Calculated properties

| formula | system | theory | result |
|---|---|---|---|
| transition state for gas-phase ligand exchange between SiH2I2 and Al(C2H5)3 to give SiH2ICH2CH3 and Al(C2H5)2I | on the singlet surface | ωB97X-D3(BJ) | Si-I distance (breaking bond) 2.64 Å; Si-I Mayer bond order (breaking bond) 0.72; Al-C distance (breaking bond) 2.15 Å; Al-C Mayer bond order (breaking bond) 0.49; Si-C distance (forming bond) 2.15 Å; Si-C Mayer bond order (forming bond) 0.61 |
| post-reactive complex for MoH(O)2I + SiH4 → MoH2(O)2 + SiH3I (ligand exchange, gas phase) | singlet state | ωB97X-D3(BJ) | Si-I distance (bond that the reaction forms) 2.46 Å; Si-I Mayer bond order (bond that the reaction forms) 1.00 |